At the HSE06+D3 level, C₁₀H₆S₂ (P1̄) (at 0.5 gigapascals) shows a theoretical minimum direct band gap of 3.306 eV.
At the MACE-MPA-0 (machine-learned potential) level, Ti₆CrAl₅ (P2/m) shows a volume of 16 Å^3/atom.